Calculations on fluorite-type ScH2 in Fm-3m with GGA-PBEsol yield a ΔEf of -0.77 eV per atom. Experiment gives it a formation enthalpy of -200 kJ/mol.
Calculations on LaPdBiSb in P4/nmm with r²SCAN yield a ΔEf of -0.94 eV per atom.
With r²SCAN, we obtain for TiGaGe in I41/amd a ΔEf of -0.39 eV per atom.
With r²SCAN, we obtain for Ba2SrTaO6 in I4/m a ΔEf of -2.99 eV per atom.